{"formula": "LiAgCl2", "sg": "P-4m2", "case": "S substituting for Cl, 1 in 16", "xc": "r2SCAN", "M_tot per cell [Bohr magnetons]": 1, "maximum atom-resolved spin moment [Bohr magnetons]": 0.405}